Computed values

r2SCAN meta-GGA predicts that K$_{3}$In$_{2}$Cl$_{5}$ in No. 139 has a ΔH$_{f}$ of -1.7 eV per atom. DFT (PBEsol) predicts that NaLa$_{2}$TaS$_{2}$O$_{4}$ in No. 1 has a ΔH$_{f}$ of -2.6 eV per atom. DFT (PBEsol) gives Cu3In2Ge in P6/mmm a ΔH$_{f}$ of 0.0 eV per atom. PET-OMAD-S (machine-learned potential) predicts that InGeSb in No. 198 has a ΔH$_{f}$ of 0.2 eV per atom. DFT-LDA gives SnCo$_{3}$Ge$_{2}$ in No. 191 a ΔH$_{f}$ of -0.4 eV per atom. DFT-LDA predicts that ordered Mg$_{0.5}$Zn$_{0.5}$Zr in No. 123 has a ΔH$_{f}$ of -0.1 eV per atom. r2SCAN+D3(BJ) predicts that Pt$_{3}$TeS$_{2}$Se$_{3}$ in No. 8 has a ΔH$_{f}$ of -0.4 eV per atom. HSE06 hybrid DFT predicts that BaLaPd2 in P4/mmm (remark: doubtful: it includes the strain energy of another functional's geometry) has a ΔH$_{f}$ of -0.8 eV per atom.